Mg1 O4 Te1 in P2/c, (0 0 1) surface plane, top layer O, then O and MgTe
functional: DFT (r2SCAN)
vertical relaxation of surface oxygen (negative towards the centre of the slab): -0.01 angstrom

La5 O15 Ti4 in P-3c1, (10-10) surface plane, top layer a half-occupied layer of O, then La2TiO2
functional: DFT (r2SCAN)
vertical relaxation of surface oxygen (negative towards the centre of the slab): 0.33 angstrom